Simulation summary

r²SCAN on HSE06 geometries gives Al on Hf's site next to a vacancy of O in HfO2 (Pca21) (charge +2, spin 1/2, on the O site with 4 Hf at a mean 2.18 Å, about C1 symmetry, nucleus: O with 3 Hf at 2.05 to 2.25 Å, 2.62 Å from the atom with the most spin) (remark: the electron may be partly the host's own) an e²qQ/h for ¹⁷O of 1.72 MHz and a spin density integrated over the atom's Voronoi cell of 0.073 electrons.
r²SCAN on HSE06 geometries gives P on Si's site next to a vacancy of Si in HfSiO4 (I41/amd) (charge 0, spin 1/2, about C1 symmetry, nucleus: O with 1 Si at 1.63 Å and 2 Hf at 2.13 to 2.23 Å, 2.66 Å from the atom with the most spin) (remark: the sign means little, as η is near 1) an e²qQ/h for ¹⁷O of -2.39 MHz.